gaseous SbS⁻, anion of: antimony monosulfide by ωB97M-V//ωB97X-D3(BJ) → spin degeneracy of the electronic ground state 3
cubic Nb3Ir in #223, geometry optimized at the r²SCAN level by DFT-r2SCAN → G/A (ballistic) across (001) 0.520 ×10¹⁵ S/m², G/A (ballistic) across (110) 0.532 ×10¹⁵ S/m², G/A (ballistic) across (111) 0.553 ×10¹⁵ S/m²
cubic ZrN in #225, Ru diffusing by the vacancy mechanism, substituting for Zr, as a complex with a vacant Zr site by RPBE on r²SCAN geometries (remark: not checked against measurements) → vacancy–solute binding energy, positive for attraction 0.06 eV
Si(CH3)3(OC(CH3)(CHC(CH3)(O))) on Ir(111) by r²SCAN+rVV10//rev-vdW-DF2 (remark: the same calculation in rev-vdW-DF2 missed its lab check) → adsorbate binding energy (negative = attractive) -2.77 eV, formation energy relative to CH4(g), H2O(g), SiH4(g) and H2(g) 3.67 eV
gas-phase reaction [ZnCl(OAc)]2 → 2 ZnCl(OAc) by ωB97M(2)//PBE0-D3(BJ) (remark: not checked against measurements) → 298 K dissociation enthalpy 113.2 kJ/mol
pristine Ru(0001), reaction SiMe2(nOct)(NMe2) → C12H28NSi* + H* (by C-H scission; SiMe2(nOct)(NMe2) = (dimethylamino)dimethyl(octyl)silane), 1.57 nm² supercell by optB88-vdW//r²SCAN+rVV10 (remark: not checked against measurements) → reaction energy from the separated reactants to the adsorbed products, with the surface annealed -2.39 eV
bare Cu(111), bis(cyclopentadienyl)cobalt adsorbed, 0.88 nm² cell by RPBE//r²SCAN+rVV10 (remark: not checked against measurements) → energy change on adsorption of the intact molecule (negative if bound) 0.03 eV
H-covered Si(001)-2×1, strained by −1.5% in its plane, neutral Sn atom on Si's site, 2.29 nm² cell by r²SCAN+rVV10 (remark: its k-points omit Γ, so the gap may be too wide) → calculated gap of the thin slab with its surface states (with Sn in the top atomic layer) 1.29 eV, calculated gap of the thin slab with its surface states (with Sn in the second atomic layer) 1.29 eV
amorphous phase of In-Ga-Zn-O with 3:1:2 cation stoichiometry, O atom (neighbours In at 2.06 Å (which has 5 O), In at 2.07 Å (4 O), In at 2.19 Å (6 O); 2.23 Å from the defect) at an O vacancy (charge +1; the missing O was bonded to 2 In and 1 Ga; nearest metals Ga at 1.7 Å, In at 2.1 Å, In at 2.4 Å, Ga at 3.4 Å and Zn at 3.5 Å) by LAK on r²SCAN geometries (remark: not checked against measurements; a learned potential made the glass; this form is never the stable one in HSE06) → ¹⁷O isotropic hyperfine coupling constant -45.6 MHz, smallest-magnitude ¹⁷O A-tensor principal component -34.9 MHz, principal value of A(¹⁷O) with the second-largest magnitude -35.3 MHz, oxygen-17 principal hyperfine parameter A of largest magnitude -66.7 MHz
underdense amorphous InGaZnO4 of density 5.24 g/cm³, Ga atom (bonded to 4 O; 3.81 Å from the defect) at an O vacancy holding one H (charge -1; as H on metal; the missing O was bonded to 1 In, 1 Ga and 1 Zn; nearest metals Zn at 1.5 Å, Ga at 1.9 Å, In at 2.2 Å, Zn at 2.7 Å and In at 3.1 Å) by DFT-r2SCAN (remark: such values missed their lab check; a learned potential made the glass; metals trap two of the electrons, and in HSE06 such forms are almost never as stable as charge +1) → ⁷¹Ga C_Q 15.5 MHz, asymmetry η_Q of the quadrupole coupling tensor 0.44
gas-phase dissociative electron attachment e⁻ + IrCp(CO)(OH2) → Ir(CO)(OH2) + Cp⁻ by PBE0-D3(BJ)//ωB97X-D3(BJ) (remark: not checked against measurements) → thermochemical threshold E_th(0 K) 1.12 eV
C2H4* → 2 CH2* on the Si-terminated TiSi(210) surface (b < c < a) by rev-vdW-DF2 (remark: not checked against measurements) → ΔE of reaction with adsorbates at infinite separation -0.31 eV
step AlBr* + H* ⟶ HBr* + Al* on the mixed Al/Sc-terminated Al3Sc(111) slab by r²SCAN+rVV10//rev-vdW-DF2 (remark: this method puts whole depositions too far uphill) → ΔE of reaction with adsorbates at infinite separation 1.93 eV
gas-phase dissociative electron attachment e⁻ + SiMe3(NHMe) → SiMe2(NHMe) + CH3⁻ by CCSD(T)//ωB97X-D3(BJ) (remark: not checked against measurements) → thermochemical threshold E_th(0 K) 3.83 eV
amorphous HfO2 with 6.7 OH groups/nm², C atom (bonded to 3 H and C) of intact adsorbed HexSH, at a coverage of 0.84/nm² by r²SCAN on r²SCAN+rVV10 geometries (remark: one small patch, and a learned potential made the glass) → initial-state Bader charge of C (no core hole) -0.04 e, C Bader charge (core-hole state, incl. hole charge) -1.10 e, adsorbate Bader electron gain in the core-hole state (overstates charge transfer) 0.07
orthorhombic YSi in #63, interstitial O (O_i) by DFT-r2SCAN (remark: not checked against measurements) → E_f − E_f,min for O sites, Y-rich limit bounded by zero native defect formation energy 0.89 eV, E_f − E_f,min for O sites, Si-rich limit bounded by zero native defect formation energy 0.00 eV, E_f − E_f,min for O sites at mid-range chemical potentials 0.00 eV
gaseous As(SiH3)2, name: bis(silyl)arsenic by binary-encounter-Bethe (BEB) theory on Hartree-Fock orbitals with an ωB97M-V threshold (remark: not checked against measurements) → maximum total EI cross section 13.0 Å², electron energy at which the ionization cross section peaks 57 eV
wurtzite ZnO in P63mc, interstitial N, net spin 1 μB at charge +2 and 2 μB at charge +1, in a metastable form at charge +2 by HISS (remark: one charge is never the lowest (negative U); this method missed its lab check) → (+/2+) thermodynamic transition level above the valence band edge 0.36 eV, (+/2+) thermodynamic transition level below the conduction band edge 3.10 eV
zero-bias (short-circuit) wurtzite AlN(0001) capacitor with two RuO2-terminated SrRuO3(001) contacts, 8 cation planes thick, cubic perovskite SrRuO3 strained to fit the film, single domain, planes counted from the interface that the polarization points away from by r²SCAN+rVV10 (remark: not checked against measurements; an electrode reconstructed; an interface reacted) → polar cation–anion off-centring along the film normal in cation layer 1 1.13 angstrom, polar cation–anion off-centring along the film normal in cation layer 2 0.57 angstrom, polar cation–anion off-centring along the film normal in cation layer 3 0.57 angstrom, polar cation–anion off-centring along the film normal in cation layer 4 0.57 angstrom, polar cation–anion off-centring along the film normal in cation layer 5 0.57 angstrom, polar cation–anion off-centring along the film normal in cation layer 6 0.57 angstrom
interstitial H atom in the vicinity of the a-Al2O3/a-InGa3Zn2O8 interface, 1.3 Å inside a-InGa3Zn2O8 from interface 2, coordinated by 1 O (q = +1) or by 1 Ga and 1 In (q = -1), E_F = E_V of a-InGa3Zn2O8, H2 molecule reference by HISS (remark: one site in one model; not converged with the cell's size; its depth differs with its charge; not checked against measurements) → formation energy (q = -1) 5.03 eV
Si(111) with a monolayer of Cl in on-top sites (one per top-layer Si), recoil ejection of Cl from the surface, kick 25° from the outward normal at a random open azimuth to the Cl atom, which has 1 Cl-Si bond to the surface and is outermost, 1.15 nm² cell at 0 K, one trajectory after a recoil of 5.496 eV by r²SCAN molecular dynamics → peak magnitude of the restoring force acting on the Cl recoil 2.79 eV/Å, displacement of Cl along the outward surface normal at the maximum restoring force 0.47 angstrom, θ_exit (from the surface normal, as the Cl comes clear) 38 deg, E_kin,∥(Cl) on clearing the surface 0.36 eV, E_k(slab) when the Cl gets clear of the surface 0.51 eV, greatest atomic displacement in the substrate at the instant the recoiling Cl escapes 0.16 angstrom
amorphous phase of In-Ga-Zn-O with 1:1:2 cation stoichiometry, O atom (neighbours Ga at 1.89 Å (which has 4 O), Zn at 2.07 Å (5 O), In at 2.21 Å (6 O), In at 2.34 Å (4 O); 3.55 Å from the defect) at an O vacancy holding one H (charge 0; as H on metal; the missing O was bonded to 1 In and 3 Zn; nearest metals Zn at 1.7 Å, In at 1.9 Å, Zn at 2.1 Å, Zn at 2.6 Å and Zn at 3.5 Å) by HSE06 on r²SCAN geometries (remark: a learned potential made the glass; it may ionize in a larger cell; this form is never the stable one in HSE06) → l = 0 component of the spin population in the atom's PAW augmentation sphere 0.010 electrons, spin-up minus spin-down p occupancy of the atom's PAW sphere 0.054 electrons
gas-phase reaction Co(tfac)2 → Co(tfac) + tfac, tfac: trifluoroacetylacetonato by a collision-limit estimate on PBE0-D3(BJ) (remark: not checked against measurements) → upper-limit estimate of log10(k_∞ / s⁻¹) at T = 200 °C -28.7, upper-limit estimate of log10(k_∞ / s⁻¹) at T = 300 °C -20.0, upper-limit estimate of log10(k_∞ / s⁻¹) at T = 400 °C -13.9
β-Si3N4(0001) with 6.0 NH2 and 6.0 NH per nm², band of the antisymmetric N-C stretch of CH3 bonded to N (mixed with the skeletal bend at Hf bonded to five N; rock of CH3 bonded to N; 2 modes per cell) at the reacting site after the step N-H* + Hf(NMe2)4 → N-Hf(NMe2)3* + HNMe2, 1.5 nm² cell by r²SCAN+rVV10 (remark: not checked against measurements; the product may have lower forms) → out-of-plane IR intensity per cell 12 km/mol